First-principles data

8-formula-unit perovskite BaTiO3 cell containing 1 Zn and 2 Nb in place of Ti atoms, lowest-energy config. found, stress = 0, SG Cm by r2SCAN+rVV10 (remark: not checked against measurements) -> mean bond length of Ba 2.852 Å, shortest bond of Ba 2.737 Å, effective coordination number of Ba 11.9, largest displacement of Ba from its ideal site 0.14 Å, mean bond length of Zn 2.120 Å, shortest bond of Zn 2.101 Å
perovskite BaTiO3:Pb (4 Pb_Ba per 8 f.u.), P42mc, one SQS, σij = 0 by r2SCAN+rVV10 (remark: not checked against measurements) -> mean bond length of Ba 2.819 Å, shortest bond of Ba 2.750 Å, effective coordination number of Ba 11.7, largest displacement of Ba from its ideal site 0.16 Å, mean bond length of Pb 2.664 Å, shortest bond of Pb 2.505 Å